First-principles data

The (100) surface plane of Ir₃W in Pmmn (film thickness 8.7 Å) was studied in DFT (PBEsol), where its γ_surf equals 2.99 J/m^2.

The (10-10) surface plane of In₃AuCa₃Ge₂ in P-62m (film thickness 12.7 Å) was studied in vdW-DF2 (remark: doubtful: it includes the strain energy of another functional's geometry), where its γ_surf equals 0.52 J/m^2.